crystal	space group	functional	bulk elastic modulus [GPa]
tetragonal Zr2AuCu intermetallic	I4/mmm	PBEsol	132